First-principles data

rhombohedral Ta₅W₂ [R-3m] was studied in r²SCAN, where its elastic constant (C11) equals 331 GPa, its elastic constant (C12) equals 180 GPa, its elastic constant (C13) equals 168 GPa, its elastic constant (C33) equals 376 GPa, its elastic constant (C44) equals 75.8 GPa and its elastic constant (C14) equals -5.0 GPa.
Within r²SCAN, triclinic CoMnS₃ [P-1] is found to have an elastic constant (C11) of 147 GPa, an elastic constant (C12) of 44.6 GPa, an elastic constant (C13) of 33.2 GPa, an elastic constant (C22) of 148 GPa, an elastic constant (C23) of 36.1 GPa and an elastic constant (C33) of 94.4 GPa.
triclinic C₁₀H₉NO₄ [P-1] was studied in r2SCAN+rVV10, where its elastic constant (C44) equals 17.2 GPa, its elastic constant (C55) equals 4.6 GPa, its elastic constant (C66) equals 9.1 GPa, its elastic constant (C14) equals -0.5 GPa, its elastic constant (C15) equals 1.7 GPa and its elastic constant (C16) equals 1.7 GPa.
Within r²SCAN, Mg7Sn2Bi2 [Cmmm] is found to have an elastic constant (C44) of 28.2 GPa, an elastic constant (C55) of 13.6 GPa and an elastic constant (C66) of 19.1 GPa.